First-principles data

ordered Mg0.5Cd0.5SnO3 (R3), neutral copper interstitial (Cu(i)), 40-atom cell, from the pure elements
functional: PBEsol
remark: doubtful: it includes the strain energy of another functional's geometry
defect formation energy: 3.19 eV

MgY2 (R32), neutral magnesium antisite on the yttrium site (Mg(Y)) (next to 6 Mg and 6 Y), 24-atom cell, Y-rich
functional: LDA
remark: doubtful: it includes the strain energy of another functional's geometry
defect formation energy: 0.14 eV